hydroxylated monoclinic HfO2 (-111) facet with 2.3 terminal OH and 2.3 μ-OH groups per nm², Hf atom (in C9H21HfO3; bonded to 3 O, and to 2 O of the surface) of the adsorbed product of the step O-H* + Hf(OiPr)4 → O-Hf(OiPr)3* + iPrOH, at a coverage of 0.76/nm²; HSE06 ΔSCF on r2SCAN+rVV10 geometries (remark: its lab check passed, but had no case like this; the product may have lower forms; less sure for a transition metal in a compound); XPS chemical shift of Hf 4f7/2 from the substrate component -0.05 eV
Al-doped, O-deficient tetragonal HfO2 (P42/nmc) with Al on 6.25% of cation sites and compensating vacancies on 1.56% of O sites, film constrained in plane to the (001) net of the polar phase, biaxially strained by -2%, own lowest-energy orientation, alloy modeled by one Hf30Al2O63 SQS; r2SCAN+rVV10 (remark: this method missed its lab check; the tetragonal cell is distorted, and is tetragonal only on average); energy difference from the polar Pca2_1 film, E − E_film(Pca2_1) 16.1 meV per formula unit